Simulation summary

AuLi3N4 (space group #164)
functional: PBE
magnetic moment: 0.00 μB/atom

cesium silver bismuth chloride double perovskite
functional: r²SCAN+rVV10
hole mass in the heaviest direction: 0.46 mₑ
holes' distance to the next band at their edge: 0.75 eV
electrons' least distance to the next band, among the states near their edge: 1.74 eV
holes' least distance to the next band, among the states near their edge: 0.65 eV
greatest mass of either carrier in any direction: 0.46 mₑ
greater of the two carriers' density-of-states masses: 1.18 mₑ